Calculated properties

* HfZrGe2 (space group Pmc21): r2SCAN meta-GGA lattice constant a 3.917 Å, lattice constant b 5.367 Å, lattice constant c 7.032 Å, density 9.323 g/cm³, mean distance to the nearest neighbour 2.691 Å, shortest distance between two atoms 2.657 Å
* Ba4InO (space group I41/a), (001) surface, 18.0 Å film: r2SCAN meta-GGA mean distance to the nearest neighbour 2.706 Å, distance between the film's outermost nuclei 16.67 Å, shortest distance between two atoms 2.480 Å
* Tl2HgGeTe4 (100) (space group I-42m), d_slab = 8.3 Å: HSE06 hybrid DFT electron affinity 3.97 eV
* Sc3FeIn3Ge2 (space group P-62m), (10-10) surface, 18.3 Å film: HSE06 hybrid DFT density of states within about 0.2 eV of the Fermi level 0.300 states/eV per atom
* Sr2CuCrO3S (100) (space group P4/nmm), d_slab = 3.9 Å: HSE06 hybrid DFT mean distance to the nearest neighbour 2.090 Å, distance between the film's outermost nuclei 4.069 Å, shortest distance between two atoms 1.840 Å
* K2MnGeF6 (space group R-3), In_Ge, site fraction 1/4: r2SCAN meta-GGA lattice constant a 6.078 Å, lattice constant c 14.65 Å, mean distance from the doped site to its 6 nearest neighbours 2.301 Å, change in volume per atom 0.821 %
* potassium bismuth sulfide (KBiS2) (space group P-3m1), (10-10) surface, d_slab = 14.0 Å: PET-OMAD-S (machine-learned potential) surface energy 0.32 J/m²
* intermetallic Ti10PdPt (space group C2/m): DFT (PBEsol) formation energy -0.28 eV per atom
* Ca4Al2N (space group I41/amd): HSE06 hybrid DFT (remark: doubtful: it includes the strain energy of another functional's geometry) formation energy -0.48 eV per atom
* WCr2 (space group Fd-3m), Ti substituting for Cr, 1 in 16: SevenNet-0 (machine-learned potential) substitution energy -0.24 eV
* Au4SiGeO6 (space group P1): PBEsol+D3(BJ) (remark: doubtful) hole mass (harmonic mean over directions) 1.191 m_e
* Cd4SnS5 (cadmium tin sulfide) (space group I4/mmm), (100) surface, d_slab = 7.7 Å: rev-vdW-DF2 ionization potential 5.15 eV
* InGe6Te8 (space group R-3), isolated sheet, 1-layer slab: MACE-MPA-0 (machine-learned potential) (remark: doubtful: it includes the strain energy of another functional's geometry) formation energy -0.06 eV per atom
* intermetallic Ta4Rh5 (100) (space group I4/mmm), d_slab = 8.4 Å: r2SCAN meta-GGA density of states within about 0.2 eV of the Fermi level 0.825 states/eV per atom
* intermetallic Ir3Rh2 (space group I4/mmm): r2SCAN meta-GGA lattice constant a 2.703 Å, lattice constant c 19.18 Å
* Zn2SSe (space group Pm), neutral Va_S (site 2 of 4), relative to the pure elements, supercell of 32 atoms: DFT (PBEsol) formation energy 3.64 eV
* intermetallic Ni4Au3 (100) (space group I4/mmm), d_slab = 4.1 Å: PBEsol+SOC calculated band gap 0.00 eV
* intermetallic ScAuIn (11-20) (space group P-6m2), d_slab = 11.6 Å: MGGAC density of states within about 0.2 eV of the Fermi level 0.797 states/eV per atom
* VPd6Sb (vanadium palladium antimonide) (space group P4/mmm), neutral Sb_V, 32 atoms per supercell: r2SCAN meta-GGA (remark: doubtful) density of states within about 0.4 eV of the Fermi level 0.564 states/eV per atom
* Ti3CN2 (space group P4/nmm), neutral Va_N (site 2 of 2), relative to the pure elements, supercell of 48 atoms: r2SCAN meta-GGA formation energy 3.08 eV
* SbVO4 (001) (space group P21/c), d_slab = 10.3 Å: HISS (remark: not the ground state) largest spin moment on one atom 1.552 μB
* güggenite (MgCu2O3), N_O (4-fold site), site fraction 1/24: r²SCAN+rVV10 density of states within about 0.4 eV of the Fermi level 0.323 states/eV per atom
* intermetallic CaNbRh2 (110) (space group P4/mmm), d_slab = 4.4 Å: r2SCAN meta-GGA calculated band gap 0.00 eV
* Ba2Si3Ge (space group Imm2): DFT-LDA (remark: doubtful: it includes the strain energy of another functional's geometry) energy of mixing from BaSi2 and BaGe2 in the P6/mmm structure 15.01 meV/atom
* Zr3TaSi2 (space group Fmm2), (110) surface, 4.5 Å film: rMS-RPBEl work function 3.45 eV
* Zn2GeTe4 (101) (space group I-42m), d_slab = 21.3 Å: r2SCAN meta-GGA calculated smallest direct gap 1.185 eV
* intermetallic Sr2Ag6Sn (10-10) (space group P-3m1), d_slab = 10.3 Å: vdW-DF2 work function 3.32 eV
* MnP-type WP (space group Pnma), Br substituting for P, 1 in 16: HSE12s+SOC density of states within about 0.4 eV of the Fermi level 0.387 states/eV per atom
* Sr2MgAg3Al4 (space group P-4m2), neutral Al vacancy (site 3 of 3), 30-atom cell: DFT (PBEsol) mean outward shift of the defect site's first shell of neighbours -0.112 Å, largest shift of a host atom 0.588 Å
* YRh2B2C (100) (space group I4/mmm), d_slab = 5.6 Å: HSE06 hybrid DFT density of states within about 0.2 eV of the Fermi level 0.231 states/eV per atom
* InAsS4 (space group I-4), Ge_As, site fraction 1/5: WC calculated widest gap near the Fermi level 1.844 eV, calculated gap between filled and empty levels 0.000 eV
* intermetallic Co2Pt2Ni3 (11-20) (space group R3m), d_slab = 5.2 Å: r2SCAN meta-GGA surface energy 2.11 J/m²